DFT results

According to HLE17, Ga2GeMgN4 (I-4, No. 82) (remark: doubtful) has a mh* (harmonic average over directions) of 0.588 m_0. At the rSCAN level, AlCuInLiSe4 (I-4, No. 82) shows a mh* (harmonic average over directions) of 0.697 m_0. According to TM, As4Ca3P2Sr3 (P-62m, No. 189) (remark: doubtful: the gap is so narrow that the bands may be inverted) has a mh* (harmonic average over directions) of 0.525 m_0. According to WC, CaSe3Sr2 (P-3m1, No. 164) has a mh* (harmonic average over directions) of 0.403 m_0. According to SCAN+rVV10, HfSn2GeO8 (Cmmm) has a mh* (harmonic average over directions) of 1.655 m_0. At the PBEsol level, BaCd2K2O4 (C2/m, No. 12) (remark: doubtful) shows a mh* (harmonic average over directions) of 2.332 m_0. According to HISS, Cl6Fr2Mn (Fm-3m, No. 225) (remark: doubtful) has a mh* (harmonic average over directions) of 3.096 m_0. According to PBEsol, Li4Sb2Sr (R-3m, No. 166) has a mh* (harmonic average over directions) of 0.286 m_0, a polycrystalline shear modulus in the Voigt-Reuss-Hill approximation of 26.81 GPa, a Young's modulus E in the Hill approximation of 63.00 GPa, an elastic constant C11 of 79.89 GPa and an elastic constant C12 of 13.45 GPa. At the r²SCAN level, rubidium azide (R-3m, No. 166) (remark: doubtful) shows a mh* (harmonic average over directions) of 2.368 m_0. At the r²SCAN level, Al5Ga3Sb8 (R3m, No. 160) shows a mh* (harmonic average over directions) of 0.139 m_0. At the PBEsol level, BaSI (Immm) shows a mh* (harmonic average over directions) of 2.867 m_0, a polycrystalline shear modulus in the Voigt-Reuss-Hill approximation of 7.11 GPa, a Young's modulus E in the Hill approximation of 19.07 GPa, an isotropic Poisson ratio (VRH) of 0.341 and an isotropic aggregate VP of 2.602 km/s. At the r²SCAN level, AgCaH4Rb (I4mm, No. 107) (remark: doubtful) shows a mh* (harmonic average over directions) of 1.187 m_0. At the PBEsol level, Sc2O2S (P-3m1) shows a mh* (harmonic average over directions) of 0.682 m_0, a polycrystalline shear modulus in the Voigt-Reuss-Hill approximation of 77.88 GPa, a Young's modulus E in the Hill approximation of 198.9 GPa, an elastic constant C11 of 243.3 GPa and an elastic constant C12 of 108.3 GPa. At the PBEsol level, LuNi4Sb4Y3 (P-43m, No. 215) (remark: doubtful: the gap is so narrow that the bands may be inverted) shows a mh* (harmonic average over directions) of 0.252 m_0. At the r²SCAN level, BaCdO2 (P3121) (remark: doubtful) shows a mh* (harmonic average over directions) of 4.019 m_0. According to PBEsol, AlGaSb2 (Pmc2_1, No. 26) has a mh* (harmonic average over directions) of 0.119 m_0, a polycrystalline shear modulus in the Voigt-Reuss-Hill approximation of 29.64 GPa, a Young's modulus E in the Hill approximation of 74.92 GPa, an isotropic Poisson ratio (VRH) of 0.264 and a HV (empirical estimate) of 4.475 GPa. In experiments on Al0.5Ga0.5Sb (alloy, F-43m), the Knoop hardness is 335 kgf/mm² (polycrystal). According to TASK, CaCl3In (Cmcm, No. 63) has a mh* (harmonic average over directions) of 1.785 m_0. At the rVV10 level, S6SnTiZr (Cm, No. 8) shows a mh* (harmonic average over directions) of 0.742 m_0 and a maximum zone-centre vibrational frequency of the computational cell of 342.6 cm^-1. At the HLE16 level, Br3ClCs2InK (Pm, No. 6) (remark: doubtful) shows a mh* (harmonic average over directions) of 2.380 m_0. According to r²SCAN, LaNbO8Zr2 (I-4, No. 82) (remark: doubtful) has a mh* (harmonic average over directions) of 2.193 m_0. According to PBEsol, Tl2TeS4 (I4/m) (remark: doubtful) has a mh* (harmonic average over directions) of 0.741 m_0. According to PBEsol, CdCl8HgPdRb2 (Cm, No. 8) (remark: doubtful) has a mh* (harmonic average over directions) of 2.978 m_0. At the LDA level, Mg2Zn3HgO6 (C2) shows a mh* (harmonic average over directions) of 1.026 m_0. According to SCAN+rVV10, SnSi5 (Imm2) has a mh* (harmonic average over directions) of 0.204 m_0.